Q: What does r2SCAN give for tetragonal Pd4PtSb2 (P4/mmm)?
A: The principal component of the electric field gradient at the platinum site is -11.0 ×10²¹ V/m² and the ηQ(Pt) is 0.00.

Task: estimate the r2SCAN result for Y3PdAu2 (P4/mmm).
Answer: principal component of the electric field gradient at the gold site -0.78 ×10²¹ V/m² and ηQ(Au) 0.00

Q: What does r2SCAN give for monoclinic Rh6IrPd (C2/m)?
A: The principal component of the electric field gradient at the iridium site is -1.67 ×10²¹ V/m², the ηQ(Ir) is 0.29, the Ir quadrupolar coupling magnitude is 32.9 MHz and the maximum iridium nuclear quadrupole resonance (NQR) frequency is 16.7 MHz.

Q: What does r2SCAN give for rhombohedral Cs2Li2ZnF6 (R-3m)?
A: The principal component of the electric field gradient at the lithium site is 0.40 ×10²¹ V/m².

Q: What does r2SCAN give for orthorhombic Mg4PdPt5 (Pmmm)?
A: The principal component of the electric field gradient at the palladium site is 0.73 ×10²¹ V/m², the ηQ(Pd) is 0.05, the Pd quadrupolar coupling magnitude is 11.6 MHz and the maximum palladium nuclear quadrupole resonance (NQR) frequency is 3.48 MHz.

Q: What does r2SCAN+rVV10 give for monoclinic Rb2Hg2PtBr8 (C2/m)?
A: The principal component of the electric field gradient at the mercury site is -46.9 ×10²¹ V/m² and the ηQ(Hg) is 0.32.

Q: What does r2SCAN give for PdPtSb2 (P-3m1)?
A: The principal component of the electric field gradient at the platinum site is -3.68 ×10²¹ V/m² and the ηQ(Pt) is 0.00.

Q: What does r2SCAN give for tetragonal CaAu2Al2 (I4/mmm)?
A: The principal component of the electric field gradient at the gold site is -5.77 ×10²¹ V/m² and the ηQ(Au) is 0.00.

Task: estimate the r2SCAN result for monoclinic Ba4CuAu (P21/c).
Answer: principal component of the electric field gradient at the gold site -4.61 ×10²¹ V/m² and ηQ(Au) 0.44

Task: estimate the r2SCAN+rVV10 result for CaAu2GeS4 (I222).
Answer: principal component of the electric field gradient at the gold site -47.8 ×10²¹ V/m² and ηQ(Au) 0.01

Q: What does r2SCAN give for orthorhombic Au2GaAl6 (Immm)?
A: The principal component of the electric field gradient at the gold site is -1.68 ×10²¹ V/m², the ηQ(Au) is 0.54, the Au quadrupolar coupling magnitude is 22.2 MHz and the maximum gold nuclear quadrupole resonance (NQR) frequency is 11.6 MHz.

Q: What does r2SCAN+rVV10 give for rhombohedral Fr2AuBr (R-3m)?
A: The principal component of the electric field gradient at the gold site is 0.136 ×10²¹ V/m², the ηQ(Au) is 0.00, the Au quadrupolar coupling magnitude is 1.80 MHz and the maximum gold nuclear quadrupole resonance (NQR) frequency is 0.898 MHz.

Q: What does r2SCAN give for La5Pt4AuAl15 (I4mm)?
A: The principal component of the electric field gradient at the gold site is 1.09 ×10²¹ V/m², the ηQ(Au) is 0.00, the Au quadrupolar coupling magnitude is 14.4 MHz and the maximum gold nuclear quadrupole resonance (NQR) frequency is 7.20 MHz.

Task: estimate the r2SCAN result for tetragonal CoRh6Ir (P4/mmm).
Answer: principal component of the electric field gradient at the iridium site 2.74 ×10²¹ V/m² and ηQ(Ir) 0.00

Task: estimate the r2SCAN result for rhombohedral NiIr3B3 (R-3).
Answer: principal component of the electric field gradient at the iridium site 14.3 ×10²¹ V/m² and ηQ(Ir) 0.86

Task: estimate the r2SCAN result for rhombohedral ordered RbHg1.5Zn0.5F6 (R-3m).
Answer: principal component of the electric field gradient at the mercury site -7.80 ×10²¹ V/m² and ηQ(Hg) 0.17

Q: What does r2SCAN give for monoclinic Co2Ir (C2/m)?
A: The principal component of the electric field gradient at the iridium site is 3.44 ×10²¹ V/m², the ηQ(Ir) is 0.80, the Ir quadrupolar coupling magnitude is 67.9 MHz and the maximum iridium nuclear quadrupole resonance (NQR) frequency is 37.4 MHz.

Q: What does r2SCAN give for tetragonal Sc2PtIn (P4/mmm)?
A: The principal component of the electric field gradient at the platinum site is 3.64 ×10²¹ V/m² and the ηQ(Pt) is 0.00.

Task: estimate the r2SCAN result for tetragonal NiRhPt2 (P4/mmm).
Answer: principal component of the electric field gradient at the platinum site 1.90 ×10²¹ V/m² and ηQ(Pt) 0.00

Q: What does r2SCAN give for orthorhombic PtAu2Ga6 (Immm)?
A: The principal component of the electric field gradient at the platinum site is 1.61 ×10²¹ V/m², the ηQ(Pt) is 0.70, the principal component of the electric field gradient at the gold site is -0.98 ×10²¹ V/m², the ηQ(Au) is 0.87, the Au quadrupolar coupling magnitude is 12.9 MHz and the maximum gold nuclear quadrupole resonance (NQR) frequency is 7.23 MHz.

Task: estimate the r2SCAN result for triclinic BaIrO5 (P-1).
Answer: principal component of the electric field gradient at the iridium site 6.71 ×10²¹ V/m² and ηQ(Ir) 0.53

Task: estimate the r2SCAN result for tetragonal YRu2IrC (P4/mmm).
Answer: principal component of the electric field gradient at the ruthenium site 3.09 ×10²¹ V/m², ηQ(Ru) 0.01 and Ru quadrupolar coupling magnitude 34.3 MHz

Q: What does r2SCAN give for orthorhombic AuAs2 (Pnnm)?
A: The principal component of the electric field gradient at the gold site is -5.68 ×10²¹ V/m², the ηQ(Au) is 0.54, the Au quadrupolar coupling magnitude is 75.1 MHz and the maximum gold nuclear quadrupole resonance (NQR) frequency is 39.4 MHz.

Task: estimate the r2SCAN result for hexagonal BaSr2Au6 (P6/mmm).
Answer: principal component of the electric field gradient at the gold site 27.0 ×10²¹ V/m², ηQ(Au) 0.18, Au quadrupolar coupling magnitude 357 MHz and maximum gold nuclear quadrupole resonance (NQR) frequency 179 MHz

Q: What does r2SCAN give for tetragonal LaIrSbO (P4/nmm)?
A: The principal component of the electric field gradient at the iridium site is 5.38 ×10²¹ V/m² and the ηQ(Ir) is 0.00.

Q: What does r2SCAN give for LaNiIrSn2 (P4/nmm)?
A: The principal component of the electric field gradient at the iridium site is -3.61 ×10²¹ V/m², the ηQ(Ir) is 0.00, the Ir quadrupolar coupling magnitude is 71.2 MHz and the maximum iridium nuclear quadrupole resonance (NQR) frequency is 35.6 MHz.

Task: estimate the r2SCAN+rVV10 result for C6H10Br2HgN2S4 (P-1).
Answer: principal component of the electric field gradient at the mercury site -17.1 ×10²¹ V/m², ηQ(Hg) 0.34, Hg quadrupolar coupling magnitude 160 MHz and maximum mercury nuclear quadrupole resonance (NQR) frequency 81.4 MHz

Task: estimate the r2SCAN result for cubic PtHg4 (Im-3m).
Answer: principal component of the electric field gradient at the platinum site 0.00 ×10²¹ V/m², principal component of the electric field gradient at the mercury site -56.9 ×10²¹ V/m², ηQ(Hg) 0.00, Hg quadrupolar coupling magnitude 533 MHz and maximum mercury nuclear quadrupole resonance (NQR) frequency 266 MHz

Task: estimate the r2SCAN result for tetragonal SrAu4In4 (P42/nmc).
Answer: principal component of the electric field gradient at the gold site -12.7 ×10²¹ V/m² and ηQ(Au) 0.32

Q: What does r2SCAN give for potarite (PdHg) (P4/mmm)?
A: The principal component of the electric field gradient at the mercury site is -9.77 ×10²¹ V/m² and the ηQ(Hg) is 0.00.

Task: estimate the r2SCAN result for tetragonal BaSr2CaPd (P4/mmm).
Answer: principal component of the electric field gradient at the palladium site -0.79 ×10²¹ V/m², ηQ(Pd) 0.00, Pd quadrupolar coupling magnitude 12.6 MHz and maximum palladium nuclear quadrupole resonance (NQR) frequency 3.77 MHz

Task: estimate the r2SCAN result for HfZr3Pt2 (P4mm).
Answer: principal component of the electric field gradient at the hafnium site 12.2 ×10²¹ V/m², Hf quadrupolar coupling magnitude 995 MHz and maximum hafnium nuclear quadrupole resonance (NQR) frequency 213 MHz